First-principles data

## Ti2NbMoSi8 [No. 21]
GGA-PBE results
average distance between Nb and its 10 nearest neighbours: 2.695 angstrom